Relaxed structures from a DFT study of these cases:
- Hf on Ga's site with added H near the interface of amorphous Al2O3 on β-Ga2O3(-201)
- Hf on Ga's site near the interface of amorphous Al2O3 on β-Ga2O3(-201)

They can include metastable forms and reference structures, such as a clean host or a free molecule. Learned potentials proposed many of the starting structures, and made any amorphous part.

A periodic cell (Al48Ga59HfO162, net moment 1 μB), relaxed in HSE06:
270
Lattice="10.5862 0 0 0.3246 10.5813 0 0 0 25.3893" pbc="T T T"
Al 0.462 9.935 0.019
Ga 5.969 8.686 0.111
Ga 3.675 6.657 0.21
Ga 9.874 2.252 0.343
Ga 7.831 0.148 0.411
Ga 1.686 4.234 0.436
O 3.374 4.855 0.799
O 5.446 6.944 0.757
O 7.607 9.079 1.012
O 0.984 2.666 1.063
O 6.204 4.018 1.144
O 0.401 5.517 1.052
O 8.393 6.133 1.146
O 4.763 9.955 1.086
O 9.59 0.47 1.162
O 6.652 1.437 1.242
O 3.882 1.908 1.224
O 2.609 7.694 1.27
O 10.488 8.497 1.297
O 1.844 10.429 1.302
O 8.808 3.387 1.391
Ga 6.45 5.888 1.999
Ga 4.338 3.764 2.067
Ga 3.212 9.278 2.146
Ga 2.073 1.602 2.218
Ga 1.037 7.191 2.23
Ga 8.688 8.028 2.17
Ga 5.063 0.795 2.402
Ga 7.266 2.902 2.463
Ga 9.373 4.95 2.461
Ga 10.84 10.112 2.614
O 2.755 3.218 3.131
O 4.932 5.316 3.098
O 7.113 7.365 3.124
O 9.893 6.719 3.241
O 3.312 0.386 3.28
O 5.503 2.524 3.315
O 7.664 4.637 3.341
O 2.07 6.036 3.413
O 4.283 8.19 3.402
O 1.484 8.834 3.39
O 9.252 9.455 3.432
O 0.619 1.081 3.465
O 10.518 3.932 3.55
O 6.45 10.257 3.491
O 8.319 1.77 3.584
Ga 3.781 6.498 3.94
Ga 1.655 4.362 4.05
Ga 5.983 8.536 3.997
Ga 7.788 0.105 4.137
Ga 10.004 2.27 4.13
Ga 3.196 0.516 5.137
Ga 9.757 6.882 5.113
Ga 5.384 2.639 5.173
Ga 7.567 4.763 5.189
Ga 1.382 8.954 5.226
O 4.893 0.957 5.706
O 7.073 3.083 5.743
O 9.266 5.21 5.715
O 0.848 7.284 5.733
O 3.062 9.433 5.744
O 2.067 1.713 5.948
O 4.235 3.831 5.929
O 1.498 4.488 5.918
O 6.42 5.953 5.94
O 3.668 6.605 5.855
O 8.61 8.052 5.936
O 5.861 8.704 5.884
O 7.684 0.258 5.98
O 9.871 2.391 5.98
O 10.802 10.158 5.986
Ga 2.685 3.245 6.941
Ga 4.861 5.373 6.911
Ga 1.9 6.234 6.938
Ga 7.059 7.486 6.933
Ga 4.099 8.351 6.925
Ga 0.502 1.146 6.955
Ga 8.105 2.028 6.998
Ga 10.29 4.149 6.969
Ga 9.222 9.592 6.958
Ga 6.25 10.481 6.959
O 9.313 0.78 7.991
O 6.547 1.442 7.997
O 0.919 2.91 7.976
O 8.732 3.572 8.003
O 3.113 5.016 7.958
O 0.35 5.665 7.996
O 5.281 7.119 7.957
O 2.522 7.785 7.963
O 7.448 9.23 7.978
O 4.711 9.89 7.974
O 1.539 0.099 8.212
O 3.72 2.2 8.216
O 5.879 4.334 8.235
O 8.077 6.429 8.227
O 10.239 8.531 8.217
Ga 1.35 8.998 8.692
Ga 3.244 0.511 8.757
Ga 5.41 2.642 8.782
Ga 7.58 4.756 8.794
Ga 9.776 6.847 8.785
Ga 9.189 0.912 9.837
Ga 0.783 3.038 9.823
Ga 3.014 5.073 9.801
Ga 5.235 7.223 9.801
Ga 7.343 9.369 9.83
O 0.292 1.367 10.405
O 2.483 3.438 10.41
O 6.885 7.689 10.434
O 9.024 9.818 10.415
O 4.641 5.614 10.475
O 3.122 0.615 10.64
O 8.037 2.102 10.64
O 10.197 4.203 10.637
O 1.807 6.23 10.632
O 4.094 8.443 10.62
O 1.227 9.125 10.583
O 6.206 10.578 10.629
O 5.295 2.771 10.662
O 7.471 4.89 10.68
O 9.697 6.988 10.678
Ga 1.335 0.332 11.626
Ga 6.496 1.532 11.652
Ga 3.537 2.401 11.662
Ga 8.648 3.629 11.657
Ga 5.706 4.52 11.71
Ga 0.2 5.688 11.683
Ga 7.895 6.626 11.715
Hf 2.468 7.827 11.651
Ga 10.031 8.76 11.664
Ga 4.692 10.033 11.654
O 1.982 1.825 12.647
O 10.702 10.293 12.617
O 4.734 1.165 12.732
O 4.138 3.935 12.675
O 6.341 6.054 12.715
O 8.516 8.176 12.68
O 2.876 9.643 12.709
O 9.707 2.58 12.85
O 6.932 3.294 12.751
O 9.127 5.418 12.787
O 0.686 7.568 12.831
O 7.52 0.449 12.857
O 1.304 4.687 12.87
O 5.677 8.903 12.863
O 3.519 6.785 13.043
Ga 9.217 0.902 13.367
Ga 0.81 3.005 13.406
Ga 7.364 9.36 13.438
Ga 2.984 5.077 13.512
Ga 5.227 7.251 13.526
Al 4.669 1.218 14.541
Al 2.792 9.76 14.482
Al 6.888 3.388 14.552
Al 9.142 5.502 14.614
Al 0.554 7.655 14.651
O 6.295 1.768 15.013
O 4.453 10.163 14.961
O 8.546 3.885 15.084
O 0.19 5.981 15.132
O 1.287 0.267 15.161
O 9.085 0.987 15.202
O 0.736 2.925 15.233
O 5.67 4.536 15.237
O 2.163 8.256 15.184
O 2.88 5.033 15.307
O 8.015 6.679 15.335
O 7.264 9.497 15.277
O 3.526 2.315 15.38
O 5.352 7.373 15.358
O 9.979 8.768 15.428
Al 1.847 1.728 16.032
Al 6.448 6.068 15.959
Al 7.305 0.688 16.134
Al 4.067 3.891 16.146
Al 9.639 2.743 16.226
Al 5.572 9.064 16.195
Al 10.491 10.371 16.199
Al 1.362 5.159 16.477
Al 8.456 8.305 16.456
Al 2.337 8.326 16.999
O 5.64 0.138 17.072
O 0.107 1.39 17.137
O 7.97 2.276 17.064
O 10.484 4.18 17.199
O 3.949 9.059 17.27
O 8.718 10.219 17.253
O 6.935 5.249 17.424
O 1.496 6.795 17.351
O 6.758 8.09 17.361
O 2.655 4.182 17.465
O 1.037 9.478 17.462
O 2.6 1.042 17.559
O 5.096 3.522 17.693
O 9.309 7.194 17.72
Al 4.089 0.149 17.926
Al 6.982 3.405 18.108
Al 1.072 0.442 18.302
Al 8.218 5.943 18.387
Al 0.326 7.415 18.706
Al 7.793 0.531 18.841
Al 3.816 4.12 18.757
Al 10.221 4.101 18.931
O 8.471 4.252 18.994
Al 6.631 8.269 19.135
O 6.631 1.911 19.173
O 10.7 5.744 19.564
O 2.11 7.91 19.613
O 4.368 0.447 19.669
O 4.173 5.571 19.676
O 7.484 6.804 19.737
O 4.924 8.344 19.714
O 7.551 9.629 19.72
O 9.15 0.683 19.895
O 0.467 2.868 19.861
O 10.307 8.585 19.926
O 1.169 0.173 19.965
O 3.484 2.936 20.018
Al 3.609 7.184 20.129
Al 5.217 2.067 20.284
Al 1.934 3.064 20.831
Al 4.415 9.716 20.798
Al 10.528 1.27 20.916
Al 1.234 9.104 20.85
Al 9.065 9.602 20.879
O 5.808 3.721 20.966
Al 5.029 5.301 21.349
Al 0.322 5.816 21.314
Al 7.987 6.493 21.411
O 1.662 4.656 21.67
O 9.238 5.232 21.837
O 4.095 6.865 21.805
O 2.918 9.42 21.762
O 8.652 8.028 21.926
O 10.602 10.234 21.921
O 5.41 1.473 21.971
O 1.563 1.821 21.96
O 0.909 7.319 21.995
O 6.407 6.239 22.082
O 5.548 9.32 22.077
O 9.492 2.204 22.235
O 8.149 10.542 22.319
Al 6.165 0.067 22.746
Al 5.607 3.132 22.762
O 4.287 4.404 22.762
Al 5.485 7.65 22.826
Al 8.887 3.727 22.9
Al 9.261 0.645 23.219
Al 2.647 4.757 23.17
O 7.19 3.693 23.485
Al 3.105 9.41 23.554
Al 1.733 1.718 23.683
Al 0.981 7.371 23.728
Al 8.628 8.294 23.673
O 6.919 7.971 23.98
O 3.054 0.531 24.092
O 2.055 3.406 24.143
O 2.198 6.136 24.2
O 9.868 7.04 24.229
O 4.27 8.165 24.177
O 1.527 8.951 24.251
O 0.235 1.023 24.352
O 5.272 2.413 24.399
O 9.749 4.148 24.398
O 9.417 9.725 24.396
O 6.196 10.497 24.493
O 8.262 1.666 24.665
Al 4.491 0.967 25.138
Al 6.819 2.871 25.143
Al 9.586 5.655 25.286

A periodic cell (Al48Ga59HHfO162, charge +2), relaxed in r2SCAN:
271
Lattice="10.5862 0 0 0.3246 10.5813 0 0 0 25.3893" pbc="T T T"
Al 0.463 9.934 0.016
Ga 5.974 8.675 0.123
Ga 3.683 6.653 0.201
Ga 9.885 2.253 0.334
Ga 7.829 0.138 0.406
Ga 1.693 4.232 0.43
O 3.378 4.854 0.824
O 5.448 6.938 0.789
O 7.603 9.076 1.046
O 0.985 2.674 1.092
O 0.398 5.511 1.072
O 4.767 9.943 1.099
O 9.592 0.466 1.177
O 3.884 1.906 1.228
O 6.21 4.014 1.154
O 8.39 6.127 1.153
O 6.656 1.424 1.262
O 2.615 7.681 1.277
O 10.486 8.485 1.301
O 1.851 10.425 1.304
O 8.819 3.374 1.408
Ga 6.461 5.872 2.003
Ga 4.345 3.752 2.068
Ga 3.216 9.269 2.139
Ga 2.083 1.593 2.212
Ga 1.039 7.173 2.215
Ga 8.694 8.013 2.169
Ga 5.075 0.781 2.394
Ga 7.274 2.885 2.463
Ga 9.388 4.934 2.456
Ga 10.842 10.104 2.61
O 4.947 5.295 3.128
O 2.775 3.194 3.166
O 9.896 6.704 3.247
O 7.129 7.343 3.155
O 3.321 0.376 3.281
O 5.51 2.512 3.321
O 7.674 4.623 3.346
O 2.061 6.03 3.426
O 4.277 8.19 3.418
O 1.489 8.822 3.388
O 0.636 1.06 3.49
O 9.269 9.429 3.462
O 6.448 10.255 3.514
O 8.318 1.764 3.609
O 10.515 3.929 3.579
Ga 3.78 6.489 3.912
Ga 1.662 4.347 4.041
Ga 5.987 8.526 3.977
Ga 7.796 0.088 4.128
Ga 10.012 2.253 4.119
Ga 3.187 0.518 5.121
Ga 9.757 6.876 5.1
Ga 5.383 2.627 5.162
Ga 7.57 4.75 5.178
Ga 1.371 8.953 5.208
O 4.877 0.956 5.73
O 9.256 5.216 5.744
O 7.061 3.083 5.77
O 3.659 6.6 5.845
O 0.836 7.291 5.755
O 3.042 9.444 5.757
O 2.06 1.711 5.946
O 4.232 3.818 5.926
O 1.497 4.485 5.919
O 6.422 5.941 5.933
O 8.612 8.043 5.939
O 5.856 8.701 5.878
O 7.678 0.246 5.983
O 9.865 2.386 5.981
O 10.796 10.156 5.987
Ga 0.499 1.14 6.946
Ga 2.682 3.236 6.931
Ga 4.858 5.359 6.88
Ga 1.907 6.225 6.915
Ga 7.06 7.477 6.907
Ga 4.092 8.346 6.881
Ga 9.218 9.588 6.949
Ga 6.246 10.463 6.943
Ga 8.107 2.014 6.985
Ga 10.294 4.135 6.951
O 3.12 5.009 7.948
O 5.276 7.106 7.908
O 9.308 0.77 7.988
O 6.557 1.414 8.01
O 0.917 2.902 7.971
O 8.739 3.555 8.021
O 0.366 5.642 8.001
O 2.535 7.769 7.975
O 7.439 9.205 7.98
O 4.715 9.862 7.985
O 1.535 0.099 8.212
O 3.713 2.193 8.213
O 5.87 4.333 8.238
O 8.064 6.433 8.24
O 10.235 8.53 8.211
Ga 3.246 0.498 8.738
Ga 5.412 2.627 8.741
Ga 9.785 6.836 8.73
Ga 1.352 8.993 8.665
Ga 7.578 4.748 8.772
Ga 5.177 7.242 9.71
Ga 9.161 0.913 9.826
Ga 0.757 3.039 9.809
Ga 3.001 5.062 9.781
Ga 7.32 9.35 9.823
O 0.264 1.371 10.396
O 2.462 3.434 10.397
O 6.826 7.66 10.447
O 9 9.812 10.403
O 4.635 5.626 10.452
O 3.106 0.614 10.623
O 8.005 2.105 10.634
O 5.285 2.749 10.63
O 10.169 4.211 10.621
O 1.802 6.226 10.61
O 9.714 6.985 10.635
O 4.076 8.438 10.598
O 1.208 9.132 10.563
O 6.178 10.55 10.621
O 7.445 4.914 10.677
Ga 1.317 0.338 11.605
Ga 6.477 1.495 11.641
Ga 3.507 2.385 11.643
Ga 5.676 4.434 11.622
Ga 8.035 6.625 11.608
Hf 2.44 7.832 11.629
Ga 8.633 3.622 11.661
Ga 0.219 5.677 11.67
Ga 10.035 8.786 11.653
Ga 4.661 10.029 11.66
H 5.907 6.786 11.863
O 1.966 1.819 12.635
O 4.125 3.935 12.631
O 6.183 6.216 12.608
O 8.502 8.173 12.632
O 10.697 10.299 12.611
O 4.728 1.166 12.711
O 6.911 3.356 12.74
O 2.872 9.644 12.694
O 7.505 0.426 12.84
O 9.691 2.573 12.835
O 1.294 4.671 12.848
O 9.097 5.431 12.762
O 0.664 7.569 12.808
O 5.65 8.875 12.864
O 3.476 6.782 13.035
Ga 9.199 0.895 13.373
Ga 0.792 2.993 13.411
Ga 7.353 9.335 13.449
Ga 2.971 5.054 13.504
Ga 5.048 7.37 13.716
Al 4.662 1.224 14.538
Al 2.766 9.797 14.479
Al 6.885 3.406 14.56
Al 9.128 5.527 14.613
Al 0.553 7.672 14.654
O 4.443 10.16 14.94
O 6.29 1.782 14.982
O 1.267 0.313 15.139
O 8.55 3.902 15.055
O 10.767 5.993 15.106
O 9.066 0.996 15.194
O 0.73 2.968 15.23
O 5.673 4.585 15.202
O 2.166 8.279 15.176
O 3.517 2.336 15.35
O 2.884 5.059 15.292
O 7.969 6.697 15.292
O 7.236 9.497 15.277
O 9.964 8.787 15.41
O 5.288 7.379 15.48
Al 1.835 1.763 16.04
Al 6.446 6.08 16.007
Al 7.29 0.724 16.144
Al 4.061 3.905 16.137
Al 9.626 2.776 16.231
Al 10.481 10.392 16.2
Al 5.561 9.103 16.258
Al 1.347 5.17 16.473
Al 8.452 8.336 16.479
O 7.951 2.313 17.03
Al 2.334 8.348 17.018
O 5.62 0.185 17.061
O 0.09 1.421 17.13
O 10.463 4.206 17.196
O 1.485 6.809 17.328
O 3.94 9.105 17.288
O 8.702 10.233 17.25
O 2.64 4.178 17.446
O 6.958 5.247 17.44
O 6.757 8.113 17.38
O 1.032 9.513 17.445
O 2.587 1.084 17.562
O 5.094 3.531 17.665
O 9.307 7.195 17.704
Al 4.074 0.196 17.949
Al 6.984 3.408 18.127
Al 1.054 0.475 18.313
Al 8.249 5.929 18.412
Al 3.81 4.119 18.744
Al 0.326 7.41 18.71
Al 7.793 0.519 18.869
Al 10.229 4.084 18.938
O 8.478 4.229 19.015
O 6.631 1.903 19.167
Al 6.631 8.257 19.163
O 10.696 5.739 19.559
O 2.107 7.905 19.59
O 4.373 0.45 19.686
O 4.178 5.568 19.66
O 7.499 6.795 19.747
O 4.923 8.338 19.723
O 7.551 9.622 19.737
O 0.492 2.848 19.845
O 9.169 0.681 19.889
O 10.303 8.579 19.926
O 1.184 0.161 19.967
O 3.498 2.932 20.006
Al 3.605 7.176 20.127
Al 5.224 2.065 20.295
Al 1.953 3.054 20.829
Al 4.415 9.712 20.809
Al 10.544 1.261 20.923
Al 1.238 9.095 20.855
Al 9.07 9.588 20.894
O 5.826 3.719 20.959
Al 5.035 5.296 21.343
Al 0.332 5.81 21.314
Al 7.995 6.483 21.425
O 1.67 4.647 21.667
O 9.252 5.227 21.847
O 4.087 6.853 21.808
O 2.917 9.407 21.768
O 8.656 8.023 21.94
O 10.608 10.226 21.929
O 5.412 1.472 21.983
O 1.579 1.809 21.959
O 0.92 7.318 21.99
O 6.409 6.232 22.087
O 5.548 9.311 22.094
O 9.507 2.2 22.236
O 8.153 10.546 22.317
Al 6.17 0.062 22.751
Al 5.619 3.134 22.764
O 4.295 4.396 22.76
Al 5.486 7.634 22.835
Al 8.902 3.723 22.9
Al 9.263 0.642 23.22
Al 2.656 4.748 23.169
O 7.204 3.702 23.489
Al 3.107 9.399 23.56
Al 1.746 1.708 23.683
Al 0.986 7.362 23.727
Al 8.63 8.28 23.688
O 6.922 7.953 24
O 3.063 0.519 24.099
O 2.069 3.395 24.151
O 2.194 6.119 24.214
O 9.875 7.03 24.237
O 4.27 8.146 24.194
O 1.528 8.943 24.261
O 0.242 1.02 24.361
O 5.28 2.417 24.408
O 9.766 4.127 24.415
O 9.412 9.722 24.408
O 6.213 10.494 24.508
O 8.264 1.666 24.673
Al 4.497 0.971 25.132
Al 6.83 2.879 25.138
Al 9.587 5.647 25.288

A periodic cell (Al48Ga59HHfO162), relaxed in r2SCAN:
271
Lattice="10.5862 0 0 0.3246 10.5813 0 0 0 25.3893" pbc="T T T"
Al 0.462 9.93 0.016
Ga 5.972 8.677 0.118
Ga 3.684 6.651 0.204
Ga 9.88 2.248 0.332
Ga 7.827 0.141 0.402
Ga 1.694 4.228 0.44
O 3.385 4.851 0.796
O 5.452 6.936 0.764
O 0.404 5.511 1.046
O 7.609 9.072 1.017
O 0.983 2.663 1.067
O 6.206 4.016 1.138
O 8.39 6.127 1.13
O 4.767 9.951 1.075
O 9.588 0.468 1.161
O 6.656 1.433 1.236
O 3.884 1.907 1.215
O 2.609 7.693 1.25
O 10.49 8.492 1.279
O 1.849 10.429 1.286
O 8.803 3.382 1.369
Ga 6.461 5.875 1.997
Ga 4.346 3.756 2.063
Ga 3.213 9.272 2.138
Ga 2.082 1.596 2.21
Ga 1.041 7.183 2.213
Ga 8.694 8.018 2.164
Ga 5.07 0.787 2.397
Ga 9.382 4.942 2.449
Ga 7.272 2.892 2.461
Ga 10.842 10.112 2.608
O 2.765 3.208 3.131
O 4.944 5.302 3.103
O 7.125 7.351 3.128
O 9.897 6.713 3.223
O 3.319 0.378 3.267
O 5.509 2.515 3.308
O 7.672 4.63 3.33
O 2.071 6.031 3.395
O 4.287 8.188 3.385
O 1.494 8.829 3.37
O 9.264 9.44 3.434
O 0.633 1.071 3.468
O 10.521 3.926 3.539
O 6.456 10.25 3.484
O 8.326 1.763 3.578
Ga 3.786 6.492 3.92
Ga 1.661 4.356 4.04
Ga 5.989 8.526 3.987
Ga 7.795 0.095 4.132
Ga 10.013 2.262 4.126
Ga 3.19 0.525 5.12
Ga 9.749 6.89 5.092
Ga 5.385 2.636 5.163
Ga 7.572 4.764 5.176
Ga 1.372 8.966 5.204
O 4.885 0.957 5.71
O 9.267 5.22 5.716
O 0.838 7.296 5.72
O 3.051 9.445 5.735
O 7.066 3.092 5.753
O 3.663 6.61 5.834
O 2.056 1.724 5.921
O 4.232 3.833 5.91
O 1.493 4.497 5.907
O 6.419 5.957 5.919
O 8.601 8.065 5.909
O 5.853 8.709 5.874
O 7.678 0.267 5.974
O 9.865 2.4 5.975
O 10.791 10.171 5.962
Ga 0.5 1.15 6.943
Ga 2.685 3.239 6.921
Ga 4.865 5.37 6.881
Ga 1.897 6.244 6.9
Ga 7.067 7.487 6.911
Ga 4.093 8.355 6.888
Ga 9.22 9.596 6.945
Ga 8.105 2.03 6.991
Ga 10.29 4.154 6.963
Ga 6.246 10.483 6.954
O 3.121 5.022 7.926
O 5.275 7.113 7.925
O 9.317 0.78 7.979
O 6.55 1.443 8.007
O 0.923 2.912 7.964
O 8.733 3.571 8.012
O 0.373 5.66 8.013
O 2.531 7.777 7.96
O 7.449 9.228 7.963
O 4.717 9.868 7.993
O 1.539 0.109 8.203
O 3.716 2.207 8.216
O 8.072 6.436 8.225
O 10.232 8.534 8.206
O 5.838 4.379 8.29
Ga 1.35 9 8.667
Ga 3.248 0.51 8.756
Ga 5.41 2.65 8.781
Ga 7.575 4.76 8.795
Ga 9.779 6.846 8.784
Ga 2.877 5.098 9.723
Ga 5.217 7.363 9.724
Ga 9.179 0.928 9.819
Ga 0.765 3.045 9.807
Ga 7.34 9.388 9.81
O 0.277 1.385 10.411
O 2.469 3.464 10.412
O 6.863 7.707 10.433
O 9.008 9.839 10.418
O 4.555 5.706 10.544
O 5.862 0.004 10.617
O 3.11 0.638 10.648
O 8.033 2.113 10.646
O 10.193 4.226 10.629
O 1.784 6.275 10.637
O 4.05 8.47 10.625
O 1.191 9.165 10.568
O 5.307 2.79 10.678
O 7.456 4.883 10.696
O 9.678 7.005 10.688
H 4.215 6.064 11.407
Ga 1.32 0.372 11.631
Ga 6.505 1.505 11.647
Ga 3.536 2.415 11.652
Ga 8.677 3.624 11.661
Ga 0.185 5.703 11.696
Ga 7.884 6.631 11.706
Hf 2.385 7.908 11.66
Ga 9.993 8.785 11.664
Ga 4.679 10.05 11.665
Ga 5.807 4.42 11.784
O 10.703 10.294 12.633
O 4.739 1.174 12.736
O 1.994 1.841 12.667
O 4.154 3.951 12.669
O 6.327 6.047 12.708
O 8.506 8.169 12.696
O 2.871 9.659 12.732
O 6.972 3.264 12.801
O 9.12 5.418 12.798
O 7.52 0.444 12.867
O 9.72 2.583 12.865
O 1.304 4.7 12.874
O 3.575 6.728 12.892
O 0.68 7.577 12.858
O 5.666 8.909 12.867
Ga 9.218 0.904 13.382
Ga 0.818 3.017 13.427
Ga 2.98 5.071 13.525
Ga 5.234 7.259 13.541
Ga 7.357 9.359 13.451
Al 4.667 1.229 14.542
Al 2.789 9.777 14.504
Al 6.905 3.379 14.602
Al 9.135 5.509 14.622
Al 0.554 7.658 14.674
O 6.291 1.764 15.034
O 4.454 10.174 14.976
O 8.559 3.89 15.11
O 0.186 5.981 15.142
O 1.283 0.288 15.172
O 9.081 0.997 15.217
O 5.675 4.541 15.244
O 2.177 8.253 15.188
O 0.75 2.965 15.259
O 2.899 5.078 15.318
O 8.002 6.687 15.338
O 7.255 9.495 15.291
O 3.526 2.333 15.373
O 5.319 7.373 15.37
O 9.978 8.774 15.437
Al 1.853 1.751 16.048
Al 6.438 6.081 15.983
Al 4.075 3.902 16.144
Al 7.3 0.686 16.151
Al 9.637 2.754 16.248
Al 5.563 9.07 16.207
Al 10.488 10.378 16.212
Al 1.347 5.151 16.479
Al 8.454 8.305 16.462
Al 2.342 8.32 17.015
O 5.646 0.137 17.094
O 7.964 2.279 17.077
O 0.105 1.402 17.152
O 10.466 4.192 17.219
O 3.949 9.065 17.282
O 8.72 10.213 17.261
O 6.939 5.241 17.436
O 1.493 6.789 17.351
O 6.746 8.076 17.362
O 2.638 4.159 17.456
O 1.043 9.483 17.463
O 2.606 1.055 17.568
O 5.092 3.514 17.694
O 9.308 7.189 17.721
Al 4.09 0.156 17.942
Al 6.978 3.402 18.134
Al 1.075 0.448 18.312
Al 8.227 5.931 18.399
Al 0.324 7.41 18.71
Al 3.802 4.109 18.752
Al 7.793 0.527 18.851
Al 10.218 4.093 18.952
O 8.467 4.241 19.024
Al 6.627 8.261 19.14
O 6.628 1.901 19.185
O 10.703 5.74 19.569
O 2.107 7.906 19.605
O 4.367 0.443 19.683
O 4.17 5.563 19.663
O 7.486 6.8 19.741
O 4.92 8.337 19.716
O 7.548 9.622 19.723
O 9.162 0.68 19.888
O 0.478 2.857 19.863
O 10.302 8.58 19.927
O 1.181 0.162 19.972
O 3.487 2.928 20.02
Al 3.605 7.175 20.124
Al 5.214 2.061 20.291
Al 1.942 3.058 20.84
Al 4.414 9.708 20.806
Al 10.537 1.262 20.918
Al 1.233 9.094 20.862
Al 9.063 9.594 20.883
O 5.817 3.719 20.958
Al 5.032 5.295 21.343
Al 0.33 5.815 21.32
Al 7.99 6.488 21.416
O 1.667 4.652 21.674
O 9.245 5.231 21.838
O 4.091 6.856 21.802
O 2.918 9.411 21.768
O 8.651 8.026 21.933
O 10.605 10.227 21.924
O 5.403 1.471 21.978
O 1.574 1.808 21.964
O 0.916 7.326 21.991
O 6.408 6.231 22.083
O 5.557 9.309 22.078
O 9.501 2.201 22.225
O 8.15 10.553 22.302
Al 6.17 0.064 22.742
Al 5.615 3.131 22.765
O 4.294 4.399 22.759
Al 5.487 7.638 22.831
Al 8.897 3.723 22.891
Al 9.259 0.643 23.217
Al 2.656 4.749 23.176
O 7.2 3.701 23.481
Al 3.107 9.404 23.561
Al 1.744 1.709 23.688
Al 0.986 7.366 23.729
Al 8.63 8.276 23.686
O 6.921 7.954 23.988
O 3.066 0.524 24.092
O 2.07 3.395 24.148
O 2.2 6.131 24.198
O 9.874 7.027 24.224
O 4.273 8.157 24.178
O 1.526 8.95 24.248
O 0.239 1.017 24.348
O 5.282 2.413 24.4
O 9.77 4.133 24.388
O 9.413 9.719 24.391
O 6.214 10.493 24.491
O 8.265 1.66 24.65
Al 4.502 0.964 25.135
Al 6.832 2.876 25.143
Al 9.589 5.641 25.278
